Calculated properties

- a Si dangling bond (backed by two C and one N) near the interface of nitrided SiO2 on 4H-SiC(11-20), 0.6 Å into the 4H-SiC from interface 1, total charge 0, reaction: Si-H + HF → Si-F + H2: HISS + transition-state theory with a kT/h prefactor (remark: one path at one site in one model; an end point may not be fully relaxed; the products have a lower arrangement; not checked against measurements) decadic logarithm of the ZPVE-corrected rate constant of the reverse reaction in s⁻¹ at 125 °C -11.9, decadic logarithm of the ZPVE-corrected rate constant of the reverse reaction in s⁻¹ at 400 °C -1.5